Calculated properties

| Formula | Space group | System | Functional | Remark | Result |
|---|---|---|---|---|---|
| Zr | P63/mmc, no. 194 | cleavage along the (10-10) plane, cut across the 1.87 Å interlayer gap | r2SCAN | r2SCAN probably overstates the clean faces' magnetism | maximum local magnetic moment at a rigid opening of 3.6 Å 0.17 μ_B; maximum local magnetic moment at large rigid separation 0.18 μ_B |
| NbAs | I41md, no. 109 | free-standing (112) slab, 1.13 nm thick,, non-symmetric slab, 10 layers of atoms, niobium-terminated upper face decorated with ordered hydrogen adatoms at an areal density of 3.2 nm⁻² | r2SCAN | magnetic here, unlike the bulk, perhaps spuriously; functionals differ widely on its moments | largest atomic moment, m_max 0.74 μ_B; lowest signed atom-resolved magnetic moment (positive along the largest moment) -0.03 μ_B; signed sum of atomic magnetic moments in the 21-atom cell 2.38 μ_B |
| Mo substituting for Cu at the Σ5 (210)[001] symmetric tilt grain boundary in fcc Cu | - | one Mo atom per 0.14 nm² of boundary, pulled along its normal at 0 K with the lateral lattice held, 30-site bicrystal 3.6 Å across at its narrowest with boundaries 12 Å apart | r2SCAN | - | largest atomic magnetic moment (at the highest normal stress) 2.8 μB |
| CoSi2 | Fm-3m, no. 225 | isolated [110] wire in vacuum, 1.94 nm in diameter,, 89 atoms/cell, cell formula Co30Si59 | PBEsol on rescaled r²SCAN geometries | - | largest atomic moment, m_max 0.00 μ_B |
| TiAl | P4/mmm | free-standing 1.28 nm diameter [100] nanowire, indices of the four-atom cell, 32 atoms per repeat, as Al16Ti16 | r2SCAN | magnetic here, unlike the bulk, perhaps spuriously | largest atomic moment, m_max 1.43 μ_B; lowest signed atom-resolved magnetic moment (positive along the largest moment) -1.27 μ_B; signed sum of atomic magnetic moments in the 32-atom cell 1.01 μ_B |
| Co | Fm-3m, no. 225 | free-standing (111) slab, 3 nm thick,, number of atomic layers N = 15 | PBEsol | - | largest atomic moment, m_max 1.70 μ_B; lowest signed atom-resolved magnetic moment (positive along the largest moment) 1.60 μ_B; signed sum of atomic magnetic moments in the 15-atom cell 24.26 μ_B |
| Mo2N | I41/amd, no. 141 | free-standing (100) slab, 0.21 nm thick,, 1 monolayer | RPBE on rescaled r²SCAN geometries | - | largest atomic moment, m_max 1.86 μ_B; lowest signed atom-resolved magnetic moment (positive along the largest moment) -1.86 μ_B; signed sum of atomic magnetic moments in the 6-atom cell 0.00 μ_B |
| Al3Ti | I4/mmm, no. 139 | free-standing (112) slab, 2.97 nm thick,, D0₂₂ (tI8) structure, thickness 13 atomic layers | PBEsol on rescaled r²SCAN geometries | functionals differ widely on its moments | largest atomic moment, m_max 0.00 μ_B |
| WSi2 | I4/mmm, no. 139 | free-standing (110) slab, 1.14 nm thick,, 5-atomic-layer slab, ordered F adsorption on the top side at a coverage of 5.6 × 10¹⁴ atoms/cm² | PBEsol on rescaled r²SCAN geometries | functionals differ widely on its moments | largest atomic moment, m_max 0.00 μ_B |
| Mo | Im-3m, no. 229 | cleavage along a (100) plane doped with Ir at Mo sites, iridium sheet concentration 2.52/nm², equivalent to 1 in every 4 primitive planar cells, neutral supercell, split at an interlayer distance of 1.58 Å | r2SCAN | r2SCAN probably overstates the clean faces' magnetism | maximum local magnetic moment at a rigid opening of 2.2 Å 0.62 μ_B; maximum local magnetic moment at large rigid separation 0.58 μ_B |
| AuAl2 | Fm-3m, no. 225 | isolated [100] wire in vacuum, 0.59 nm in diameter,, 9 atoms/cell, cell formula Al6Au3 | r2SCAN | partly reconstructed from the ideal cut; magnetic here, unlike the bulk, perhaps spuriously; another spin state competes | largest atomic moment, m_max 0.07 μ_B; lowest signed atom-resolved magnetic moment (positive along the largest moment) 0.00 μ_B; signed sum of atomic magnetic moments in the 9-atom cell 0.18 μ_B |
| Mo3Si | Pm-3n, no. 223 | free-standing (100) slab, 0.18 nm thick,, 1 atomic layer, Mo/Si termination on both faces | PBEsol on rescaled r²SCAN geometries | partly reconstructed from the ideal cut; functionals differ widely on its moments | largest atomic moment, m_max 0.00 μ_B |
| HfN | Fm-3m, no. 225 | isolated [110] wire in vacuum, 0.8 nm in diameter,, 14 atoms/cell, cell formula Hf7N7 | r2SCAN | magnetic here, unlike the bulk, perhaps spuriously; another spin state competes | largest atomic moment, m_max 0.47 μ_B; lowest signed atom-resolved magnetic moment (positive along the largest moment) -0.26 μ_B; signed sum of atomic magnetic moments in the 14-atom cell 0.47 μ_B |
| Rh | Fm-3m, no. 225 | free-standing (110) slab, 1.21 nm thick,, 9-atomic-layer slab, ordered N adsorption on the top side at a coverage of 9.8 × 10¹⁴ atoms/cm² | PBEsol on rescaled r²SCAN geometries | functionals differ widely on its moments | largest atomic moment, m_max 0.00 μ_B |
| OsAl | Pm-3m, no. 221 | free-standing (111) slab, 0.43 nm thick,, 5 atomic planes, top and bottom surfaces terminated by aluminum | r2SCAN | magnetic here, unlike the bulk, perhaps spuriously; functionals differ widely on its moments | largest atomic moment, m_max 0.52 μ_B; lowest signed atom-resolved magnetic moment (positive along the largest moment) -0.01 μ_B; signed sum of atomic magnetic moments in the 5-atom cell 1.02 μ_B |
| HfB2 | P6/mmm | cleavage on the (10-10) plane, AlB2-type structure, cut between atomic planes 0.91 Å apart, with Hf outermost on one side and B on the other | r2SCAN | r2SCAN probably overstates the clean faces' magnetism | maximum local magnetic moment at large rigid separation 0.37 μ_B |